Computed values

1. Cu substituting for Al at the Σ9 (221)[11̄0] symmetric tilt grain boundary in CsCl-type RuAl, one solute atom per 0.80 nm²: PBEsol (remark: not checked against measurements) energy of the solute at its most stable segregation site minus that on a substitutional site in bulk RuAl -0.36 eV